When the (211) surface of ThRu4P12 (Im-3) (ending in Ru (out of ThRu2) over P, from the bulk band edges) is calculated with DFT-r2SCAN, the E_vac − E_CBM is 3.82 eV.

We ran DFT-r2SCAN on the (10-1) surface of YIrO4 (P21/c) (ending in half a plane of O over half a plane of O and O) and found that its work function is 5.53 eV.

When a H interstitial defect adjacent to an Al substitutional on Si in hafnium silicate (I4_1/amd, tetragonal) is calculated with DFT-HSE06, the metastable acceptor ionization energy (0/−1) is 6.79 eV, the metastable (0/−1) defect level below the bottom of the conduction band is 0.45 eV, the metastable (−1/−2) defect level above the top of the valence band is 3.79 eV and the metastable (−1/−2) defect level below the bottom of the conduction band is 3.45 eV.

We ran r2SCAN with HSE06 band edges on a vacancy on the Cd sublattice in CdGa4P4S (R3m, rhombohedral) (remark: further charges may be stable) and found that its (−1/−2) defect level above the top of the valence band is 0.80 eV and its (−1/−2) defect level below the bottom of the conduction band is 1.56 eV.